[r2SCAN] IGZO (ZnInGaO4) (space group No. 160), B at the Zn position: distance from the B atom to its nearest neighbour, O (charge +1) = 1.55 Å, displacement of the B atom from the lattice site (charge +1) = 0.05 Å
[r2SCAN+rVV10] (101)-oriented α-cristobalite SiO2 whose surface, originally holding 4.9 F/nm², has lost 2.5 O/nm² and gained 2 F for every O lost, removal of one surface atom as SiF4(g), 1.63 nm² surface cell (remark: not checked against measurements; an upper bound): removal energy (at the easiest site found, with any ligands taken from the surface) = 6.33 eV
[HSE06 ΔSCF on r2SCAN+rVV10 geometries] bare monoclinic HfO2(-111), C atom (bonded to 2 H, O and C) of intact adsorbed EtOH, coverage 0.76 per nm² (remark: not checked against measurements): core-level C 1s binding-energy shift (relative to C bonded to 2 H, O and C in gaseous EtOH) = -0.43 eV
[r2SCAN ΔSCF on r2SCAN+rVV10 geometries] clean (100) surface of silicon with p(2×2) ordering of buckled dimers, N atom (bonded to H and 2 C, and to Si of the surface) of intact adsorbed HNMe2, θ = 0.85 nm⁻² (remark: not checked against measurements): core-level N 1s binding-energy shift (relative to N bonded to H and 2 C in gaseous HNMe2) = 1.50 eV, initial-state part of the N 1s shift (relative to N bonded to H and 2 C in gaseous HNMe2) = 4.08 eV, final-state (screening) part of the N 1s shift (relative to N bonded to H and 2 C in gaseous HNMe2) = -2.58 eV
[rev-vdW-DF2] the reaction Ru(C2H5)Cp(CO)2* → Ru(cyclo[CCHCHCHCH])(C2H5)(CO)2* + H* on Ru(0001): C-H distance in the transition state (breaking bond) = 1.46 Å, magnitude of the transition state's imaginary frequency (rigid slab) = 763 cm-1, net Bader charge on the adsorbate in the transition state = -1.05 e, zero-point correction to the forward barrier = -0.19 eV